amorphous HfO2 with 6.7 OH/nm², HfCl4 adsorbed on a full inhibitor layer of 1,2-ethanedithiol (bound by ethanedithiol + OH* → C2H5S2* + H2O; 3.3 per nm²), less one molecule per cell,, 1.19 nm² cell by transition-state theory on HSE06-D3(BJ)//r2SCAN+rVV10 (remark: not checked against measurements; one patch of a glass that a learned potential made; with estimated vibrations) => k_B T² d ln k_des/dT for molecular desorption at 250 °C 1.56 eV, log10 of the molecular desorption rate constant in s⁻¹ at 150 °C -0.9, log10 of the molecular desorption rate constant in s⁻¹ at 250 °C 2.6, log10 of the molecular desorption rate constant in s⁻¹ at 350 °C 5.0